Within PBEsol ΔSCF on HSE06 geometries, an As atom (bonded to 2 Ga at 2.44 to 2.47 Å and 1 In at 2.63 Å; 1.6 Å from the defect's centre; 0.6 Å into the In0.5Ga0.5As from the interface) at an As dangling bond (backed by two Ga and one In) with added F (charge -2; 1.7 Å into the In0.5Ga0.5As from the interface) in a stack of Al2O3 film on the In0.5Ga0.5As(110) substrate (remark: atoms' shifts narrowly missed their lab check; one small model of the interface; the alloy is an ordered stand-in; the passivant doesn't stay bonded at the defect; the defect has rebonded away from its first site) is found to have a defect-induced shift in the As 3d binding energy of the same atom of -1.24 eV, an initial-state component of the As 3d CLS vs. the same atom in the defect-free cell of -1.06 eV and a final-state contribution to the As 3d core-level shift relative to the same atom without the defect of -0.18 eV.